Simulation summary

m-HfO2, (C_O–N_O) defect complex, charge +3, at a 3-fold site of O, C1 symmetry, local vibrational mode: the only one, mainly a stretch of N-C by DFT (r2SCAN) (remark: its lab check passed, but had no case like this) → ν_harm(¹⁵N) − ν_harm(¹⁴N) for isotopic substitution of the defect N -31.4 cm⁻¹, harmonic isotope shift ν(¹³C) − ν(¹²C) for substitution of the defect C atom -44.0 cm⁻¹
Si, point defect N_i, charge 0, Cs symmetry, local vibrational mode: the highest of 4 by DFT (r2SCAN) → ν_harm(¹⁵N) − ν_harm(¹⁴N) for isotopic substitution of the defect N -22.8 cm⁻¹, ²⁸Si→³⁰Si isotope shift of the harmonic frequency for one Si atom 1.73 Å from the defect's N -3.9 cm⁻¹